r2SCAN+rVV10 gives orthorhombic CrSBr(001) on a tetragonal La2O2Te(101) substrate an ideal work of separation (W_sep) of 0.423 J m⁻², a shortest nearest-neighbor distance across the interface of 3.20 Å and an interfacial dipole of 2.17 eV.

r2SCAN+rVV10 predicts that tetragonal Ta5Ge3(110) on a c-BN(110) substrate (remark: this method failed a lab check: work of separation) has an ideal work of separation (W_sep) of 2.39 J m⁻².